Simulation summary

Within HSE06, CaAgBi in Pnma is found to have a ΔE_f of -0.65 eV per atom.

The (100) surface of Ag3Al in C2/m (4.0 Å film) was studied in r2SCAN+SOC (remark: doubtful: the cells may differ in a second way, such as a distortion that only some of them made, so their differences needn't come from the stated change), where its average DOS within approximately ±0.2 eV of the Fermi level equals 0.260 states/eV per atom.

As_{N} (next to 4 Hf) in LaCuHf2N4 in Cmcm (1 in every 16 substituted) was studied in r2SCANh, where its theoretical largest E_g near the Fermi energy equals 0.958 eV and its theoretical HOMO-LUMO gap equals 0.958 eV.

BaScAs(101) surface in P4/nmm (15.9 Å thick) was studied in r²SCAN, where its work function φ equals 2.25 eV.

Within HSE06, CaLaIrZn in C2 is found to have a theoretical band gap of 0.00 eV.

S substituting for N (site 1 of 5) in Ta3Nb4C2N5 in P3m1 (6.67% S) was studied in GGA-PBEsol, where its average DOS within approximately ±0.4 eV of the Fermi level equals 0.323 states/eV per atom.

Within r²SCAN, TaNbNi in Fddd is found to have a ΔE_f of -0.19 eV per atom.

Within GGA-PBEsol, AmOCl(100) surface in P4/nmm (7.9 Å thick) is found to have a surface formation energy of 0.69 J m⁻².

Within SevenNet-0 (machine-learned potential), Pd_{Cu} in TiCoCu in P4/nmm (1 in every 8 substituted) is found to have a ΔE_sub of -0.56 eV.

Within GGA-PBEsol, Ni_{Au} in Mg3Au in P31m (1 in every 18 substituted) is found to have a ΔE_sub of 1.38 eV.

The (100) surface of LaIr2B2C in I4/mmm (7.7 Å film) was studied in vdW-DF-cx, where its average DOS within approximately ±0.2 eV of the Fermi level equals 0.426 states/eV per atom.

Within GFN1-xTB (tight binding), GaSn7Si6Ge10 in P1 (two solute atoms far from each other) (remark: doubtful: it includes the strain energy of another functional's geometry) is found to have a pair association energy (negative favors association) of 0.768 eV.

Ga_{Sb} in Pd2InSb in P-6m2 (1 in every 8 substituted) was studied in LDA (remark: doubtful: it includes the strain energy of another functional's geometry), where its ΔE_sub equals 0.11 eV.

Li6P2Te7Se in Pm was studied in r²SCAN (remark: doubtful: the cell and its end members may not have kept one structure), where its mixing enthalpy with respect to Pmn21 Li3PSe4 and Pmn21 Li3PTe4 equals 3.052 meV atom⁻¹.

CdZn4SeTe4 in R3m was studied in Stillinger-Weber (force field), where its second-order elastic constant C44 equals 21.46 GPa, its polycrystalline Poisson's ratio ν (Hill average) equals 0.320, its isotropic aggregate V_P equals 3.820 km/s, its v_t (polycrystal) equals 1.965 km/s and its θ_D from the mean sound velocity equals 215.3 K.

Al_{Si} in hexagonal WSi2 in P6222 (1 in every 18 substituted) was studied in r²SCAN, where its ΔE_sub equals -0.45 eV.

ZrPt8 in I4/mmm was studied in GGA-PBEsol, where its mean atomic volume equals 15.4 Å³/atom.

CmPd3 in Pm-3m was studied in LDA (remark: not the ground state), where its average DOS within approximately ±0.2 eV of the Fermi level equals 0.484 states/eV per atom, its mean Fermi speed equals 4.405 10⁵ m/s, its spin polarisation near the Fermi level equals 3.42 % and its maximum spin magnetic moment on a single atom equals 6.555 Bohr magnetons.

Neutral V_{Ti} (site 2 of 2) in Ti3TaNb2Ru6 in P-3m1 (36 atoms/cell) was studied in r²SCAN, where its average DOS within approximately ±0.4 eV of the Fermi level equals 0.711 states/eV per atom.

Ba3NiO4 in R-3c was studied in PBEsol+DMFT, where its largest screened d-shell local moment in the paramagnetic phase equals 1.883 Bohr magnetons and its largest instantaneous d-shell magnetic moment equals 1.926 Bohr magnetons.

NiCu3(100) surface in I4/mmm (5.3 Å thick) was studied in r²SCAN, where its average DOS within approximately ±0.2 eV of the Fermi level equals 0.627 states/eV per atom.

Fe_{Cr} in CrAu6In in P4/mmm (1 in every 4 substituted) was studied in SevenNet-0 (machine-learned potential) (remark: not the ground state), where its ΔE_sub equals 0.37 eV.

Within PET-OMat-S (machine-learned potential), Cd_{Ga} in WCr4Ga in F-43m (1 in every 4 substituted) is found to have a ΔE_sub of 1.18 eV.

SnPtTe2S2 in P-1 was studied in r2SCAN+rVV10, where its CBM effective mass equals 0.52 m_e.